monoclinic C10H13N3O7 (space group P2_1) by r2SCAN+rVV10 => electrons per atom (filled shells, N 2p) 2.6, band centre from the valence band top (filled shells, N 2p) -7.41 eV
triclinic monocalcium phosphate (space group P-1) by r2SCAN shifted to the HSE06 gap => onset of direct absorption at 1 per μm 7.96 eV, calculated onset above band gap 0.93 eV, onset of direct absorption at 10 per μm 8.85 eV, direct absorption at 589 nm 0.00 per μm, efficiency of an ideal solar cell 0.5 μm thick by direct absorption 0.0 %
tetragonal RuPd3In4 (space group P4/mmm) by r2SCAN => electrons per atom (filled shells, In 5p) 2.0, band centre from the Fermi level (filled shells, In 5p) -3.90 eV
rhombohedral Ca4Ag3 (space group R-3m) by r2SCAN => colour CIELAB (L*) 85, colour CIELAB (a*) 4, colour CIELAB (b*) 8, colour CIELAB (C*) 8
orthorhombic Sc2Se (space group Cmcm) by r2SCAN => mean Bader basin volume (Sc) 19.7 Å³, mean Bader basin volume (Se) 28.1 Å³
BaCdPoO (space group P63mc) by r2SCAN+rVV10 shifted to the HSE06 gap => calculated onset above band gap 0.03 eV, onset of direct absorption at 10 per μm 2.47 eV, direct absorption at 589 nm 4.8 per μm, efficiency of an ideal solar cell 0.5 μm thick by direct absorption 29.4 %
tetragonal CsK2FeCl5 (space group I4/mcm) by r2SCAN+U+rVV10 shifted to the HSE06 gap => refractive index at 589 nm (across c) 1.68, refractive index at 589 nm (along c) 1.69
Nd2MgRuO6 (space group P21/c) by r2SCAN => quadrupole coupling size (Ru) 194 MHz, highest NQR line (Ru) 55.2 MHz
orthorhombic Y3Pd4As4 (space group Immm) by r2SCAN => colour CIELAB (L*) 73, colour CIELAB (a*) -6, colour CIELAB (b*) 3, colour CIELAB (C*) 7
monoclinic Mg2Pd4Cu3 (space group C2/m) by r2SCAN => unscreened plasma energy of free electrons 5.82 eV, least unscreened plasma energy over polarisations 5.21 eV, plasmonic quality −ε1/ε2 at 633 nm 0.55, sunlight absorbed by an opaque piece 32 %, daylight through a 10 nm film 31 %, width of hyperbolic range 0.00 eV
trigonal Cs3Rb2PuF9 (space group P-3m1) by r2SCAN+U => field gradient Vzz (Rb) -0.033 ×10²¹ V/m², field gradient's asymmetry (Rb) 0.00, quadrupole coupling size (Rb) 0.107 MHz, highest NQR line (Rb) 0.053 MHz
pyrite-type nickel diphosphide by r2SCAN => interband onset 0.51 eV, sunlight absorbed by an opaque piece 45 %, daylight through a 10 nm film 12 %, mean interband ε2 from 800 to 2500 nm 10